Calculated properties

Crystal & Symmetry & Functional & Magnetic moment [μB/atom] \\
\hline
half-Heusler ZrPdBi & - & DFT (r2SCAN) & 0.00 \\
LuV$_2$O$_6$ & P-1, No. 2 & hybrid DFT (HSE06) & 0.00 \\